Simulation summary

r2SCAN predicts that the (010) surface of YSc2CuAl3Ge2 in Amm2 (17.7 Å film) has a DOS near E$_{F}$ (about ±0.2 eV) of 0.420 states/eV per atom. PBEsol gives N5 Nb2 Ti2 Zr1(110) in I4mm (6.5 Å thick layer) (remark: doubtful) a DOS near E$_{F}$ (about ±0.2 eV) of 0.438 states/eV per atom. PBEsol gives Al5 Ta4(110) in I4/mmm (12.5 Å thick layer) a DOS near E$_{F}$ (about ±0.2 eV) of 0.519 states/eV per atom. PBEsol predicts that Co5 Mo1 Pt6(001) in Immm (17.0 Å thick layer) has a DOS near E$_{F}$ (about ±0.2 eV) of 1.206 states/eV per atom, a DOS spin polarization near E$_{F}$ of -58.59 % and a maximum spin magnetic moment on a single atom of 1.897 μ_B. r2SCAN gives a (010) film of CrRh2 (about 14 Å thick ({10-10} on the underlying hexagonal axes)) a DOS near E$_{F}$ (about ±0.2 eV) of 1.269 states/eV per atom. N12 gives In2 La1 Pd8(010) in P-1 (6.2 Å thick layer) (remark: doubtful) a DOS near E$_{F}$ (about ±0.2 eV) of 0.348 states/eV per atom. optB88-vdW gives Al1 Mg2 Pd5(100) in Pbam (13.5 Å thick layer) a DOS near E$_{F}$ (about ±0.2 eV) of 0.312 states/eV per atom. LDA gives a slab cut parallel to the (101) plane of Ru1 V5 W4 (thickness ≈ 9 Å, indexed as {510} in the underlying cubic cell, Nb substituted for the outermost V) a DOS near E$_{F}$ (about ±0.2 eV) of 0.953 states/eV per atom.